According to r2SCAN, CsMnN2 (space group Cmce, orthorhombic) has a shear elastic modulus of 19 GPa and a Young's modulus of 49 GPa.
According to r2SCAN, yttrium dialuminide (YAl2) (space group I41/amd, tetragonal) has a shear elastic modulus of 22 GPa and a Young's modulus of 60 GPa.
At the r²SCAN+D4 level, Lu2C (space group R-3m, rhombohedral) shows a shear elastic modulus of 44 GPa and a Young's modulus of 111 GPa.
According to r²SCAN+rVV10, NaTeOF5 (space group P-1) has a shear elastic modulus of 11 GPa and a Young's modulus of 26 GPa.
According to PBEsol, Hf5Te4 (space group I4/m, tetragonal) has a shear elastic modulus of 42 GPa and a Young's modulus of 109 GPa.
At the r²SCAN+rVV10 level, MgBe3Te4 (space group P-4m2) shows a shear elastic modulus of 29 GPa and a Young's modulus of 75 GPa.
According to r²SCAN+rVV10, Zn4N2ClF (space group I-42m) has a shear elastic modulus of 33 GPa and a Young's modulus of 89 GPa.
According to r2SCAN, LiPrCo26Ni14Al4B12 (space group R3m, rhombohedral) has a shear elastic modulus of 98 GPa and a Young's modulus of 255 GPa.
At the r2SCAN level, Sc4Cr5WO24 (space group Cmm2, orthorhombic) shows a shear elastic modulus of 19 GPa and a Young's modulus of 43 GPa.
According to PBEsol, Zr2NbCTe (space group Cmcm) has a shear elastic modulus of 74 GPa and a Young's modulus of 191 GPa.
At the r2SCAN level, Hf5ZrS8 (space group Pm, monoclinic) shows a shear elastic modulus of 68 GPa and a Young's modulus of 167 GPa.
At the r²SCAN+U level, K2CuNiO4 (space group Pmn21) shows a shear elastic modulus of 19 GPa and a Young's modulus of 50 GPa.